Simulation summary

When the surface reaction CHNH2(ad) → NH2(ad) + CH(ad) on Si-terminated TiSi2(021) (C49 phase, axis order a < c < b) is calculated with rev-vdW-DF2 (remark: this method missed its lab check), the activation barrier relative to the adsorbed reactant is 1.13 eV.